{"compound": "Sc2V2As3PO16", "space_group": "Cm", "method": "r2SCAN", "mean separation ⟨d⟩ between phosphorus and its 4 closest neighbors [Å]": 1.545, "mean separation ⟨d⟩ between arsenic and its 4 closest neighbors [Å]": 1.697}
{"compound": "cubic PbPo", "space_group": "Fm-3m, no. 225", "system": "(001) slab, 13.1 Å thick", "method": "HSE06", "electron affinity (EA) [eV]": 3.55}
{"compound": "hexagonal Pd6AlSn2", "space_group": "P-62m, no. 189", "system": "Zn-for-Sn substitution (Zn_Sn), dopant: Zn, 25%", "method": "optB88-vdW", "density of states within about 0.4 eV of the Fermi energy [states/eV per atom]": 0.382}
{"compound": "monoclinic Y2NiF8", "space_group": "C2/m, no. 12", "system": "(001) slab, 8.6 Å thick", "method": "HSE06", "electron affinity (EA) [eV]": 1.60}
{"compound": "Ag4InBi", "space_group": "F-43m", "system": "Pb substituting for In, 1 in 4", "method": "PBEsol", "remark": "doubtful", "substitution energy [eV]": -0.19}
{"compound": "Mg2InN", "system": "(11-20) thin film, ~8 Å thick, indexed on the ordered crystal's axes", "method": "EV93", "computed bandgap [eV]": 0.00}
{"compound": "tetragonal HgCd2", "space_group": "I4/mmm, no. 139", "method": "CHGNet 0.3.0 (machine-learned potential)", "volume per atom [Å³ per atom]": 24.0}
{"compound": "Mg2ZnBN3", "space_group": "P63/mmc", "system": "neutral N vacancy (5-fold site), 42-atom cell", "method": "r2SCAN", "average displacement of first-nearest-neighbor atoms away from the defect site [Å]": -0.014, "maximum change in position of a host atom [Å]": 0.054}
{"compound": "orthorhombic Al3GaB8", "space_group": "Fmmm, no. 69", "method": "r2SCAN", "density [g cm⁻³]": 3.787, "mean nearest-neighbour distance [Å]": 1.951, "mean separation ⟨d⟩ between aluminum and its 12 closest neighbors [Å]": 2.396, "mean separation ⟨d⟩ between gallium and its 12 closest neighbors [Å]": 2.408}
{"compound": "cubic Co4AgSe8", "space_group": "F-43m, no. 216", "system": "(001) slab, 14.9 Å thick", "method": "PBEsol", "E_vac − E_F [eV]": 5.21}
{"compound": "6R-TaS2", "space_group": "R3m, no. 160", "system": "In-for-Ta substitution (In_Ta) (site 1 of 2), 1/8 substitution", "method": "TM", "remark": "doubtful: it includes the strain energy of another functional's geometry", "substitution energy [eV]": 2.83}
{"compound": "tetragonal VMoRu", "space_group": "P4/nmm, no. 129", "system": "(101) slab, 11.5 Å thick", "method": "rev-vdW-DF2", "density of states within about 0.2 eV of the Fermi energy [states/eV per atom]": 0.872}
{"compound": "tetragonal TiCu8", "space_group": "I4/mmm, no. 139", "system": "(110) slab, 10.9 Å thick", "method": "r²SCAN+D3(BJ)-ATM", "density of states within about 0.2 eV of the Fermi energy [states/eV per atom]": 0.694}
{"compound": "Cs2CrF6", "space_group": "Fm-3m", "system": "(110) surface, 6.3 Å film", "method": "r2SCAN", "remark": "doubtful: the reference from which the result counts may be unsound", "γ_surf [J m⁻²]": 0.09}
{"compound": "orthorhombic CaAuIn", "space_group": "Pnma, no. 62", "system": "Pb-for-In substitution (Pb_In), dopant: Pb, 25%", "method": "r2SCAN", "unit cell dimension a [Å]": 7.452, "unit-cell edge length b [Å]": 4.687, "unit-cell parameter c [Å]": 8.355, "avg. dopant–NN distance (4 neighbors) [Å]": 2.898, "ΔV_atom/V_atom [%]": 1.915}
{"compound": "cubic Rh7Ga", "space_group": "Fm-3m, no. 225", "system": "Zn-for-Ga substitution (Zn_Ga), 1/4 substitution", "method": "HSE12s", "density of states within about 0.4 eV of the Fermi energy [states/eV per atom]": 0.653}